{"formula": "orthorhombic Cu3SrBaO5", "sg": "Amm2, orthorhombic", "case": "-1% biaxial strain in the (001) plane", "xc": "DFT-r2SCAN", "frequency of the lowest Γ-point optical mode (negative values denote imaginary frequencies) [1/cm]": 56.73}
{"formula": "monoclinic HfZn3Mg3O8", "sg": "C2/m, monoclinic", "xc": "SevenNet-l3i5 (machine-learned potential)", "frequency of the lowest Γ-point optical mode (negative values denote imaginary frequencies) [1/cm]": 23.65}
{"formula": "tetragonal Ni4Nb", "sg": "I4/m, tetragonal", "xc": "HISS", "frequency of the lowest Γ-point optical mode (negative values denote imaginary frequencies) [1/cm]": 173.7}
{"formula": "orthorhombic Zn3BeSe2Te2", "sg": "Pmm2, orthorhombic", "xc": "PET-OMat-S+D3(BJ) (machine-learned potential)", "frequency of the lowest Γ-point optical mode (negative values denote imaginary frequencies) [1/cm]": 44.91}
{"formula": "orthorhombic indium orthotantalate (InTaO4)", "sg": "Cmmm, orthorhombic", "case": "+4.5% shear strain between [010] and [100]", "xc": "r2SCAN+D3(BJ)-ATM", "frequency of the lowest Γ-point optical mode (negative values denote imaginary frequencies) [1/cm]": 29.71, "mean electronic dielectric constant ε∞": 4.596, "isotropically averaged refractive index n(λ → ∞)": 2.144}
{"formula": "cubic Ru3VB", "sg": "Pm-3m, cubic", "xc": "SevenNet-0 (machine-learned potential)", "frequency of the lowest Γ-point optical mode (negative values denote imaginary frequencies) [1/cm]": 73.16}
{"formula": "LiPt2Au9", "sg": "P-3m1", "xc": "DFT-HSE06", "frequency of the lowest Γ-point optical mode (negative values denote imaginary frequencies) [1/cm]": 40.58}
{"formula": "rhombohedral AgScSe2", "sg": "R3m, rhombohedral", "case": "+3% uniaxial strain along [0001]", "xc": "DFT-r2SCAN", "frequency of the lowest Γ-point optical mode (negative values denote imaginary frequencies) [1/cm]": 42.53, "mean electronic dielectric constant ε∞": 8.431, "isotropically averaged refractive index n(λ → ∞)": 2.904}